Simulation summary

[r2SCAN] a-InGaZnO4 (cooling rate 3 K/ps), Zn atom (bonded to 4 O; 2.91 Å from the defect) (the lower in shift of 2 such) at an O vacancy holding one H (charge -1; as H on metal; the missing O was bonded to 2 In and 1 Zn; nearest metals Zn at 1.4 Å, Ga at 1.5 Å, In at 2.4 Å, Zn at 2.9 Å and Zn at 3.5 Å) (remark: not checked against measurements; a learned potential made the glass; metals trap two of the electrons, and in HSE06 such forms are almost never as stable as charge +1; without the cell's charged background, about 0.2 eV higher per unit of positive charge; with the core hole its sign may differ): initial-state Zn 1s binding-energy shift (relative to its element's mean in the defect-free film) = 0.33 eV, initial-state Zn 1s binding-energy shift (relative to the same atom without the defect) = 0.26 eV
[r2SCAN] non-crystalline In-Zn oxide of metal composition In:Zn = 1:3, Zn atom (bonded to 4 O; 3.99 Å from the defect) at an O vacancy holding two H (charge 0; as two H on metals; the missing O was bonded to 3 In and 1 Zn; nearest metals In at 2.1 Å, Zn at 2.1 Å, In at 2.2 Å, In at 2.6 Å and Zn at 2.9 Å) (remark: not checked against measurements; a learned potential made the glass; with the core hole its sign may differ): initial-state Zn 1s binding-energy shift (relative to its element's mean in the defect-free film) = 0.06 eV, initial-state Zn 1s binding-energy shift (relative to the same atom without the defect) = -0.03 eV